{"compound": "Cu4S", "space_group": "P-421c", "method": "mBEEF", "remark": "doubtful: it includes the strain energy of another functional's geometry", "formation energy per atom [eV per atom]": 0.18}